Calculated properties

Formula & Space group & Case & Method & Remark & Result \\
\hline
(Zn, Hf) co-doped layered hexagonal GaN with 16.7% Zn and 16.7% Hf on the cation sites, layers held flat & - & clamped to the wurtzite phase's (0001) plane at -2% biaxial strain, one quasi-random Ga32Zn8Hf8N48 cell & r2SCAN+rVV10 & - & mean net Bader charge of Ga 1.67 e; mean net Bader charge of Zn 1.09 e; mean net Bader charge of Hf 2.35 e; mean net Bader charge of N -1.68 e \\
aqueous reaction in which the HO2⁻ anion oxidizes the silicon–tin bond of the SiGeSn model cluster SiH2(OH)-SnH3 & - & 3 further explicit waters, etchant at 1 mol/L, multistep oxidation & ωB97M-V/SMD//B3LYP-D4 & this method missed its lab check; the change with temperature is unreliable & Gibbs free energy of activation ΔG‡ at 80 °C for the greatest climb from the reactants or any previously reached minimum 33.0 kJ/mol; log10 of the reaction rate per bond in 1/s from the Eyring equation at 80 °C with 1 M etchant 8.0 \\
amorphous In-Ga-Zn-O (In:Ga:Zn = 3:2:1) & - & O atom (bonded to 2 In and 2 Ga; 3.32 Å from the defect) at an O vacancy holding one H (charge +1; as H on metal; the missing O was bonded to 1 In, 1 Ga and 1 Zn; nearest metals Ga at 1.8 Å, In at 2.1 Å, Zn at 2.3 Å, Ga at 3.1 Å and In at 3.7 Å) & HSE06 on r2SCAN geometries & such values missed their lab check; a learned potential made the glass & C_Q(¹⁷O) 3.23 MHz \\
amorphous In-Ga-Zn-O (In:Ga:Zn = 3:1:2) & - & O atom (bonded to 2 In and 2 Zn; 3.75 Å from the defect) at an O vacancy with one H 4.4 Å away (charge -1; as H on metal; the missing O was bonded to 3 In; the metals nearest to the vacant site are In at 1.5 Å, In at 2.2 Å, Ga at 2.5 Å, In at 2.7 Å and In at 3.5 Å) & LAK on r2SCAN geometries & such values missed their lab check; a learned potential made the glass; it may ionize in a larger cell; metals trap two of the electrons, and in HSE06 such forms are almost never as stable as charge +1; includes a lasting rearrangement of the glass & C_Q(¹⁷O) -1.08 MHz \\
elemental silicon & - & defect pair of tellurium on a lattice site and boron on a lattice site, net spin 0 μB at charge +1 and 1 μB at charge 0 & DD-r2SCAN & depends on the cell's size; such values missed their lab check & reorganisation energy λ for q = +1, starting at the q = 0 equilibrium geometry 0.03 eV; Huang–Rhys factor in charge state +1, starting from the geometry of charge state 0 0.69; effective vibrational energy ħΩ of the charge +1 state along the +1/0 configuration coordinate 38 meV; reorganisation energy λ for q = 0, starting at the q = +1 equilibrium geometry 0.02 eV; Huang–Rhys factor in charge state 0, starting from the geometry of charge state +1 0.67; effective vibrational energy ħΩ of the charge 0 state along the +1/0 configuration coordinate 36 meV \\
reaction Ru(EtCp)2* → Ru(EtCp)* + (EtCp)* on Ru(0001) precovered with 7.5 CO per nm² & - & 1.59 nm² cell & harmonic transition-state theory on r2SCAN+rVV10//rev-vdW-DF2 & the same calculation in rev-vdW-DF2 missed its lab check on clean surfaces' barriers; any barrier to entering the layer is left out; DFT didn't follow the whole path; may be too fast, as any rise to the separated fragments isn't counted & log10(reaction probability per collision from the gas) at 300 °C, site blocking by the layer ignored 0.0 \\
V_Si near the HfSiO4/Si(001) interface & - & 4.6 Å into the Si from interface 1, the upper (001) face of Si against HfSiO4, at a site bonded to 4 Si & TASK & one site in one model; one charge is only metastable; a nearby site is lower; a lower state of another sort isn't counted; not converged with the cell's size; the same calculation in HSE06 missed its lab check & energy of the +2/+1 charge transition level above the valence-band maximum of silicon -0.37 eV; energy of the +1/0 charge transition level above the valence-band maximum of silicon -0.19 eV \\
Co2Si & Pnma & antisite disorder, long-range order parameter 0.91, where 1 is ordered and 0 random, begun with parallel moments, atoms at rest, averaged over directions & r2SCAN + Kubo-Greenwood on PBEsol geometries & not checked against measurements; may be somewhat high, as the method gives the perfect crystal a resistivity too; unreliable and perhaps mostly an artifact, as the method gives even the perfect crystal a sizable resistivity; the host has few or slow carriers, so it may be off severalfold; any ferromagnetism of this host is weak, and may not be real; this functional tends to overestimate metals' moments & spin-up residual resistivity (spin parallel to the initial moments) 130 μΩ·cm; spin-down residual resistivity (spin antiparallel to the initial moments) 470 μΩ·cm \\
V_Si near the interface of HfO2 over SiO2 on Si0.75Ge0.25(001) biaxially strained to Si & - & 4.5 Å into the Si0.75Ge0.25 from interface 4, the lower (001) face of Si0.75Ge0.25 against SiO2, at a site bonded to 1 Ge + 3 Si & HISS & one site in one model; includes a wider rearrangement of the stack; not converged with the cell's size; the same calculation in HSE06 missed its lab check & disproportionation energy U_eff for 2 D^q → D^(q+1) + D^(q−1), q = +1 0.49 eV; disproportionation energy U_eff for 2 D^q → D^(q+1) + D^(q−1), q = 0 0.33 eV; disproportionation energy U_eff for 2 D^q → D^(q+1) + D^(q−1), q = -1 0.54 eV \\
tetragonal P42/nmc Hf0.5Zr0.5O2 with Mg and Ta substituting 3.12% and 6.25% of the cations, respectively & - & stress-free, one quasi-random Zr15Hf14Ta2MgO64 cell & HSE06 & not checked against measurements; the tetragonal cell is distorted, and is tetragonal only on average & computed Eg (counting any defect levels) 5.51 eV \\
thermal ALD of Ni on Ni(111) from NiCp2, then N2H4 & - & doses: 10 Pa for 2 s then 100 Pa for 10 s, with 5 s purges & a mean-field microkinetic model on rev-vdW-DF2 (worse than guessing on published processes) & this model missed its lab check; the model has no sink for the precursor's carbon, so any that stays limits growth; saturation is unsure, as dense layers rebuild the surface; self-limited growth & net growth per cycle (GPC) of Ni at 300 °C 1.7 atoms/nm²; net growth per cycle (GPC) of Ni at 400 °C 1.7 atoms/nm² \\
(101)-oriented alpha-cristobalite SiO2 with 4.9 Q3 Si-OH surface sites per nm² & - & band of the C-H stretch of CH bonded to two C and Mg (5 modes per cell) at the reacting site after the step O-SiMe3* + MgCp2 → O-Mg(C5H5)* + Si(C5H5)Me3 (earlier: SiMe3(NMe2) binds at O-H and loses NMe2 as HNMe2), 1.6 nm² cell & rev-vdW-DF2 & such values missed their lab check in r2SCAN+rVV10; the product may have lower forms & intensity-weighted harmonic frequency ΣI_iω_i/ΣI_i 3117 1/cm \\
rearranged form of amorphous Al2O3 with F, then modified (O replaced by 2 F: 0.9 per nm²) & - & recoil ejection of AlF from the surface, kick along the outward normal to the group AlF as a whole with ligands that it shared with its neighbours, which has 3 Al-O, 1 Al-F and 1 F-Al bonds to the surface and whose Al lies 3.95 Å below the highest atom, 1.11 nm² cell at 0 K & r2SCAN & a learned potential made the glass & mean Bader charge on the bonded Al neighbors before the kick 2.50 e; mean Bader charge on the bonded F neighbors before the kick -0.89 e; mean Bader charge on the bonded O neighbors before the kick -1.65 e \\
amorphous In-Ga-Zn-O (In:Ga:Zn = 1:1:2) & - & O atom (bonded to 2 In and 2 Zn; 3.26 Å from the defect) at interstitial H (charge +1; as a hydroxyl; nearest metals Zn at 2.5 Å, Zn at 2.5 Å, In at 2.7 Å, In at 2.7 Å and In at 2.7 Å) & r2SCAN & such values missed their lab check; a learned potential made the glass; includes a lasting rearrangement of the glass & C_Q(¹⁷O) -2.63 MHz; electric-field-gradient (EFG) asymmetry η 0.88 \\
a 6-layer stack of WSe2 in AbA BcB CaC BcB CaC BcB stacking & - & sites lettered from the bottom, anions in capitals & LDA & not checked against measurements & atom-averaged electrostatic potential of layer 2 minus that of layer 1 (counting from the bottom) -52.5 mV; atom-averaged electrostatic potential of layer 3 minus that of layer 2 (counting from the bottom) -63.2 mV; atom-averaged electrostatic potential of layer 4 minus that of layer 3 (counting from the bottom) 60.7 mV; atom-averaged electrostatic potential of layer 5 minus that of layer 4 (counting from the bottom) -60.7 mV; atom-averaged electrostatic potential of layer 6 minus that of layer 5 (counting from the bottom) 49.8 mV \\
NbN & P-6m2 & Bi on N's site, rich limits set by the pure elements or spontaneous vacancies, ignoring other compounds & optB86b-vdW on r2SCAN geometries & not checked against measurements & solution energy of Bi under Nb-rich conditions, relative to bulk Bi 9.82 eV; solution energy of Bi under N-rich conditions, relative to bulk Bi 12.49 eV \\
amorphous In-Ga-Zn-O (In:Ga:Zn = 4:1:1) & - & O atom (bonded to 3 In and 1 Zn; to 3 In and 2 Zn without the defect; 3.38 Å from the defect) at interstitial H (charge -1; as a hydroxyl; nearest metals Zn at 2.5 Å, In at 2.5 Å, In at 2.7 Å, In at 2.8 Å and In at 3.0 Å) & HSE06 on r2SCAN geometries & such values missed their lab check; a learned potential made the glass; metals trap two of the electrons, and in HSE06 such forms are almost never as stable as charge +1; includes a lasting rearrangement of the glass & C_Q(¹⁷O) 2.19 MHz \\
m-hafnium(IV) oxide & - & defect pair of an oxygen vacancy and a tungsten atom occupying a hafnium lattice site, charge 0, spin 1, on the O site with 4 Hf at a mean 2.20 Å, about C1 symmetry, nucleus: Hf with 6 O at 2.06 to 2.19 Å, 3.32 Å from the atom with the most spin & r2SCAN on HSE06 geometries & - & Voronoi atomic spin population ρ -0.001 electrons \\
amorphous Al2O3 on an amorphous In3GaZn2O8 substrate & - & O atom (bonded to 2 Zn at 1.97 to 2.29 Å and 2 In at 2.14 to 2.21 Å; 2.6 Å from the defect's centre; 3.2 Å into the amorphous In3GaZn2O8 from the interface) at an O vacancy (charge 0; 5.2 Å into the amorphous In3GaZn2O8 from the interface) in a stack & PBEsol ΔSCF on HSE06 geometries & atoms' shifts narrowly missed their lab check; one small model of the interface & O 1s BE shift (reference: mean peak position inside the amorphous In3GaZn2O8, defect absent) -0.18 eV; oxygen 1s chemical shift excluding final-state screening, referred to the average photoemission line inside the amorphous In3GaZn2O8 film without the defect 0.12 eV; screening contribution to the O 1s binding-energy shift with respect to the average inside the a-In3GaZn2O8 without the defect -0.30 eV \\
scandium trialuminide & Pm-3m & random distribution of Zr on the Sc sublattice, 5.8 per 100 lattice sites, or 23% of the Sc sites & LDA on PBEsol geometries & - & N(EF) 0.33 states/(eV atom) \\
Ru at a Si site of the [001] Σ5 (310) symmetric tilt grain boundary in C1 (CaF2-type) CoSi2 & - & one solute atom per 0.89 nm² & PBEsol & not checked against measurements; the solute relaxes over 1 Å off that site & segregation energy at the most stable site, relative to a substitutional site in bulk CoSi2 (negative = favorable segregation) -1.19 eV \\
anatase titanium(IV) oxide & - & vanadium atom occupying a titanium lattice site, charge +2, spin 1/2, about C1 symmetry, nucleus: O with 1 V at 1.79 Å and 2 Ti at 2.08 to 2.10 Å, 2.62 Å from the atom with the most spin & r2SCAN on HSE06 geometries & a lower, rearranged state exists & ¹⁷O quadrupole coupling constant -1.96 MHz; Voronoi atomic spin population ρ 0.056 electrons \\
rutile tin(IV) oxide & P42/mnm & cadmium atom occupying a tin lattice site, charge -1, spin 1/2, about C2h symmetry, nucleus: Sn with 6 O at 1.99 to 2.08 Å, 2.04 Å from the atom with the most spin, mean of 2 alike & r2SCAN on HSE06 geometries & the isotropic part lacks core polarization & isotropic component of the tin-119 hyperfine tensor 151 MHz; anisotropic ¹¹⁹Sn hyperfine coupling constant b (A∥ = a + 2b) 0.96 MHz \\
P at the Si site with added H near the SiO2/Si(001) interface, interface structure 3 & - & 3.4 Å into the Si from interface 1 & r2SCAN & one site in one model; the same calculation in HSE06 missed its lab check & energy of the +2/0 charge transition level above the valence-band maximum of silicon 0.04 eV \\
amorphous In-Ga-Zn-O (In:Ga:Zn = 10:1:1) & - & In atom (bonded to 6 O; 3.33 Å from the defect) at an O vacancy with one H 2.5 Å away (charge -1; as H on metal; the missing O was bonded to 3 In and 1 Ga; the metals nearest to the vacant site are Ga at 1.6 Å, In at 2.1 Å, In at 2.2 Å, In at 2.4 Å and In at 3.6 Å) & r2SCAN & such values missed their lab check, which had only other elements; a learned potential made the glass; the structure isn't a minimum in HSE06; metals trap two of the electrons, and in HSE06 such forms are almost never as stable as charge +1 & quadrupole coupling constant C_Q of ¹¹⁵In -381 MHz; electric-field-gradient (EFG) asymmetry η 0.35 \\
C on O's site with added H near the interface of amorphous SiO2 on amorphous InGaZnO4 & - & 2.5 Å into the amorphous InGaZnO4 from interface 2 & TASK & one site in one model; shallow levels aren't counted; the passivant doesn't stay bonded at the defect; includes a wider rearrangement of the stack & stable defect charge at EF − EV = 0, with EV that of a-InGaZnO4 7 e; equilibrium defect charge in the n-type limit, EF = EC of amorphous InGaZnO4 -1 e \\
indium mononitride & - & N vacancy, charge +1, no free-carrier scattering, 1e20 defects/cm³, averaged over directions & PBEsol (partly with r2SCAN force constants) + T-matrix and Boltzmann transport & the same calculation in r2SCAN missed its lab check on dopants that give free carriers; the defect's scattering is probably a little low; the host's gap nearly or wholly closes in this functional; a lower structure may have been missed; this charge state may not be the stable one & κL (300 K, boundary MFP 20 nm) 8.86 W/(m K); κL (300 K, boundary MFP 100 nm) 16.4 W/(m K); κL (300 K, boundary MFP 1000 nm) 24.7 W/(m K) \\
OsSi & Pm-3m & free-standing 0.47 nm diameter [100] nanowire, 4 atoms per repeat, as Os2Si2 & r2SCAN & not checked against measurements; magnetic here, unlike the bulk, perhaps spuriously & formation energy per atom relative to the parent bulk crystal at 0 K 1.969 eV/atom; excess energy normalized by the nominal surface area at 0 K 2.91 J m-2 \\
zircon (ZrSiO4) & - & oxygen vacancy, net spin 0 μB at charge 0 and 1 μB at charge -1 & r2SCAN & such values missed their lab check & reorganisation energy λ for q = 0, starting at the q = -1 equilibrium geometry 0.72 eV; Huang–Rhys factor in charge state 0, starting from the geometry of charge state -1 14; effective vibrational energy ħΩ of the charge 0 state along the 0/-1 configuration coordinate 38 meV; effective vibrational energy ħΩ of the charge -1 state along the 0/-1 configuration coordinate 32 meV; photoluminescence linewidth at 0 K for recombination of a valence-band hole with the defect in charge state -1 0.51 eV \\
a-Ga-Zn-O (cation ratio Ga:Zn = 1:1) & - & O atom (bonded to 4 Zn; 2.69 Å from the defect) at interstitial H (charge -1; as H on metal; nearest metals Zn at 1.7 Å, Ga at 1.8 Å, Zn at 2.6 Å, Ga at 2.7 Å and Zn at 2.7 Å) & LAK on r2SCAN geometries & such values missed their lab check; a learned potential made the glass; usually not the lowest form at this charge & C_Q(¹⁷O) -3.05 MHz \\
gaseous TeCl(NEt2) & - & name: chloro(diethylamido)tellurium & ωB97M-V//ωB97X-D3(BJ) & - & Te 5p character of the orbital vacated on vertical ionization 83 %; Cl 3p character of the orbital vacated on vertical ionization 12 %; rms radius of the hole orbital for vertical ionization 1.8 angstrom \\
amorphous In-Ga-Zn-O (In:Ga:Zn = 1:3:2) & - & O atom (bonded to 1 In, 1 Ga and 2 Zn; 3.02 Å from the defect) at interstitial H (charge -1; as a hydroxyl; nearest metals Ga at 2.4 Å, Ga at 2.7 Å, Ga at 2.7 Å, In at 2.7 Å and In at 2.8 Å) & r2SCAN & such values missed their lab check; a learned potential made the glass; metals trap two of the electrons, and in HSE06 such forms are almost never as stable as charge +1 & C_Q(¹⁷O) 3.06 MHz; electric-field-gradient (EFG) asymmetry η 0.57 \\